We ran r2SCAN ΔSCF on r2SCAN+rVV10 geometries on a surface Ta atom (bonded to 5 N, and to N of the adsorbate; 0.6 Å below the adsorbate-free surface's top heavy atom) beside intact adsorbed pyrrole on clean, distorted cubic TaN(100) surface (coverage 0.65 per nm²) (remark: its lab check passed, but had no case like this; the thin slab distorts; the surface is metastable, as it has a lower form; the slab is probably too thin, so it may be 0.4 eV off) and found that its core-level Ta 4f7/2 binding-energy shift (relative to the substrate's own line) is -0.14 eV, its initial-state part of the Ta 4f7/2 shift (relative to the substrate's own line) is -0.23 eV and its final-state (screening) part of the Ta 4f7/2 shift (relative to the substrate's own line) is 0.09 eV.